Computed values

| formula | symmetry | theory | remark | site magnetic moment (max.) [μ_B] | μ_0M_s [T] | absolute spin polarisation at the Fermi level [%] |
|---|---|---|---|---|---|---|
| Mn7Ti6H3 | R32, #155 | DFT (r2SCAN) | the magnetic order is undecided | 3.01 | 0.00 | 0.0 |